First-principles data

copper (Cu) (Fm-3m, #225), molybdenum impurity atom on the (111) facet, unreconstructed stepped (332) slab, type-B close-packed step edge with a triangular microfacet, terraces 11.7 Å across, terrace-adsorbed Mo in the fcc hollow position, 7.6 Å of step per adatom
functional: DFT (PBEsol)
z − z(unrelaxed terrace): 1.92 Å
shortest molybdenum-copper distance: 2.49 Å